First-principles data

ωB97M-V//ωB97X-D3(BJ) run on fragmentation of an isolated C3F8 molecule into C2F5⁻ and CF3 upon electron attachment, parent molecule: octafluoropropane (remark: not checked against measurements) finished: 0 K thermochemical limit for the reaction = 2.07 eV
B3LYP-D4/C-PCM run on second intermediate in the aqueous cleavage of the Si-Si bond of Si(OH)F2-SiH3 (a cluster model of silicon) by HF2⁻, 3 further explicit waters, etchant at 1 mol/L, associative path; at this point: adduct finished: Si–Si(leaving group) distance = 2.375 Å
DFT-r2SCAN run on N at the Ir(111)/β-Si3N4(0001) coincidence interface, A = 1.60 nm² per solute, coincidence lattice of 25:3 surface meshes, azimuthal rotation 30°, Si3N4 strained by 3.2% and 3.2% (remark: not checked against measurements; an idealized interface, with no sites tried inside the Si3N4) finished: E_seg,FS (interstitial site in bulk Ir, solute on the Ir fracture surface, negative if favourable) = -3.04 eV
r2SCAN+rVV10 run on bare β-Ga2O3(010) surface, reaction Hf(NMe2)4 → Hf(NMe2)3* + NMe2* (dissociative adsorption), surface supercell of 1.37 nm² (remark: the saddle may be that of another motion) finished: TS distance between the Hf and O atoms that become bonded = 2.00 Å, TS distance between the N and Ga atoms that become bonded = 1.88 Å, R(Hf-N) in the transition-state geometry, bond broken = 4.07 Å, lower-bound estimate of the transition structure's imaginary frequency = 55 cm^-1
DFT-r2SCAN run on β-Si3N4 [P63/m], Si on N's site next to a vacancy of N, charge +2, on the N site with 3 Si at 1.73 to 1.74 Å and the N site with 3 Si at 1.73 Å (remark: leaves out electrons in basins with no nucleus) finished: QTAIM charge of a single Si atom 1.3 Å away from the defect centre = 1.76 e, QTAIM charge of a single Si atom 1.4 Å away from the defect centre = 2.06 e, QTAIM charge of a single Si atom 1.9 Å away from the defect centre = 2.19 e, QTAIM charge of a single N atom 1.9 Å away from the defect centre = -2.30 e, ⟨q_Bader⟩ over 2 N atoms at 2.7 Å from the defect centre = -2.29 e, QTAIM charge of a single Si atom 2.8 Å away from the defect centre = 2.83 e
r2SCAN+rVV10 run on sphalerite-type GaN with Mg and Hf occupying 25% and 25% of the cation sublattice, respectively, σ = 0, single SQS configuration, Ga24Mg12Hf12N48 (remark: not checked against measurements) finished: relative energy with respect to the wurtzite phase = 57.5 meV per formula unit
rev-vdW-DF2 run on the reaction CH3CH2OH* → CH3CHOH* + H* on Cu(111) (remark: not checked against measurements) finished: ΔrE for separately adsorbed species = 0.91 eV
transition-state theory on HSE06-D3(BJ)//r2SCAN+rVV10 run on amorphous TiO2 with 4.1 OH per nm², tricarbonyl(trimethylenemethane)ruthenium adsorbed on a full inhibitor layer of ethanol (bound by EtOH + OH* → C2H5O* + H2O; 4.1 per nm²), 1.46 nm² cell, gas at 10 Pa (remark: not checked against measurements; one patch of a glass that a learned potential made; with estimated vibrations) finished: log10 of the equilibrium site occupancy (fraction of sites) by the intact molecule at 250 °C, neglecting reactions = -7.1